Calculations on Mg₄PdZn (space group C2/m) (+1% strain along the [010] axis, no transverse cell relaxation) with LDA yield a density of states within about 0.2 eV of the Fermi level of 0.283 states/eV per atom. Calculations on Lu₂AgTl (space group Fm3̄m) (at 1.5 GPa) with optB88-vdW yield a density of states within about 0.2 eV of the Fermi level of 0.716 states/eV per atom and a mean Fermi velocity of 2.795 10⁵ m/s. Calculations on α-zirconium with AM05 yield a density of states within about 0.2 eV of the Fermi level of 1.007 states/eV per atom, a Drude plasma energy (mean over directions) of 4.111 eV, a Drude plasma energy (in the basal plane) of 3.925 eV, a Drude plasma energy (along c) of 4.458 eV, a resistivity times mean free path, ρλ (mean over directions) of 12.62 10⁻¹⁶ Ω m² and a resistivity times mean free path, ρλ (in the basal plane) of 15.20 10⁻¹⁶ Ω m². Calculations on Ta (space group Im-3m) with revPBE yield a density of states within about 0.2 eV of the Fermi level of 1.367 states/eV per atom, a mean Fermi velocity of 5.760 10⁵ m/s, a shear modulus (Hill average) of 64.94 GPa, a Young's modulus (Hill average) of 174.8 GPa, an elastic constant C11 of 256.1 GPa and an elastic constant C12 of 155.3 GPa. As measured, it has a shear modulus of 69.2 GPa (bcc, polycrystal, 298 K), a Young's modulus of 186 GPa (bulk), a C11 of 266 GPa (bcc) and a C12 of 158 GPa (bcc, single crystal). Calculations on NbNiSi (space group F4̄3m) with r2SCAN yield a density of states within about 0.2 eV of the Fermi level of 0.878 states/eV per atom and a mean Fermi velocity of 3.292 10⁵ m/s. Calculations on TaMoSe₂Te₂ (space group P6̄m2) (biaxial ε∥ = +2.4%, (0001) plane) with vdW-DF-cx yield a density of states within about 0.2 eV of the Fermi level of 0.629 states/eV per atom. Calculations on hexagonal antiperovskite NaBa₃N (under +1.5% shear between [0001] and [11̄00]) with r2SCAN yield a density of states within about 0.2 eV of the Fermi level of 0.673 states/eV per atom, an energy relative to the unstrained cell of 0.018 meV/atom and a shear stress of 0.018 GPa. With PBEsol, we obtain for bismuth manganese trioxide (space group R3c) (with the lattice vectors of BiNiO₃) a density of states within about 0.2 eV of the Fermi level of 0.312 states/eV per atom and a largest spin moment on one atom of 3.444 μB. As measured, unstrained BiMnO3 (monoclinic perovskite, C2) has an ordered moment of 3.2 μB (for Mn, 20 K, neutron powder diffraction). Calculations on V₂InC (space group P6₃/mmc) (biaxial ε∥ = -1.5%, (0001) plane) with r2SCAN yield a density of states within about 0.2 eV of the Fermi level of 0.616 states/eV per atom, an energy relative to the unstrained cell of 6.460 meV/atom and a mean in-plane stress, positive in tension of -5.325 GPa. With SCAN, we obtain for AgInPb2 (space group P-6m2) a density of states within about 0.2 eV of the Fermi level of 0.401 states/eV per atom. Calculations on MnFeNi₆ (space group P4/mmm) (biaxial ε∥ = +1.6%, (001) plane) with r2SCAN yield a density of states within about 0.2 eV of the Fermi level of 0.461 states/eV per atom, a spin polarisation near the Fermi level of -38.30 % and a largest spin moment on one atom of 3.692 μB. Calculations on Fe₃Co₃Si₂ (space group R3m) with PBE+D2 (remark: doubtful) yield a density of states within about 0.2 eV of the Fermi level of 0.387 states/eV per atom and a spin polarisation near the Fermi level of 5.72 %. Calculations on ordered WGe₀.₅Si₁.₅ (space group Amm2) with PBEsol yield a density of states within about 0.2 eV of the Fermi level of 0.115 states/eV per atom. Calculations on In₂GaSb₃ (space group P3m1) with MS2 (remark: doubtful) yield a density of states within about 0.2 eV of the Fermi level of 0.018 states/eV per atom. Calculations on TiTaC2 (space group R-3m) (-1% uniaxial strain along [0001]) with WC yield a density of states within about 0.2 eV of the Fermi level of 0.290 states/eV per atom and a mean Fermi velocity of 6.780 10⁵ m/s. Calculations on cubic SrNbO₃ with revTPSS (remark: doubtful) yield a density of states within about 0.2 eV of the Fermi level of 0.245 states/eV per atom. Calculations on orthorhombic palladium monosilicide (under biaxial strain of +1.5% in the (001) plane, other dimensions fixed) with PBE yield a density of states within about 0.2 eV of the Fermi level of 0.295 states/eV per atom, an energy relative to the unstrained cell of 6.560 meV/atom and a mean in-plane stress, positive in tension of 4.466 GPa. Calculations on CaZrPt4 (space group F-43m) (on the lattice of BaZrPt4) with PBEsol yield a density of states within about 0.2 eV of the Fermi level of 0.590 states/eV per atom. Calculations on L10 NiFe (+1.5% strain along the [100] axis, no transverse cell relaxation) with optB88-vdW yield a density of states within about 0.2 eV of the Fermi level of 0.640 states/eV per atom, a mean Fermi velocity of 4.682 10⁵ m/s, a spin polarisation near the Fermi level of -46.56 %, a largest spin moment on one atom of 2.592 μB, an energy relative to the unstrained cell of 2.958 meV/atom and a uniaxial stress, positive in tension of 4.842 GPa. Experiment gives unstrained Fe0.5Ni0.5 (alloy, Fm-3m) an ordered moment of 2.54 μB (single crystal, for Fe, 300 K, disordered, neutron scattering). With PBE, we obtain for Pt₅HgP (space group P4/mmm) a density of states within about 0.2 eV of the Fermi level of 0.452 states/eV per atom. Calculations on CuPbO₂ (space group P4mm) (at 3 GPa) with PBE+U (remark: doubtful) yield a density of states within about 0.2 eV of the Fermi level of 0.357 states/eV per atom. With PBE, we obtain for WVS₃Se (space group P3m1) a density of states within about 0.2 eV of the Fermi level of 0.201 states/eV per atom, a spin polarisation near the Fermi level of -37.57 % and a largest spin moment on one atom of 1.051 μB. Calculations on NbTiMo2 (space group Fm-3m) (on the lattice of NbWMo2) with rSCAN yield a density of states within about 0.2 eV of the Fermi level of 1.077 states/eV per atom and a mean Fermi velocity of 5.150 10⁵ m/s. Calculations on PbSiGe₂ (space group P4̄m2) with optB86b-vdW (remark: doubtful) yield a density of states within about 0.2 eV of the Fermi level of 0.114 states/eV per atom.